Compound & Symmetry & Theory & Remark & Elastic constant C44 [GPa] & Poisson's ratio (Hill average) & Longitudinal speed of sound in a polycrystal [km/s] & Transverse speed of sound in a polycrystal [km/s] & Elastic Debye temperature [K] \\
\hline
La$_{2}$PdNiSn$_{2}$ & P$\bar{6}$m2, #187 & PET-OMat-S (machine-learned potential) & doubtful: it relaxed to a cell whose proportions differ from the given one's by over 8% & 25.22 & 0.395 & 3.268 & 1.361 & 156.8 \\
AgF$_{2}$H & R$\bar{3}$m, #166 & SevenNet-0 (machine-learned potential) & - & 3.51 & 0.453 & 3.110 & 0.912 & 127.0 \\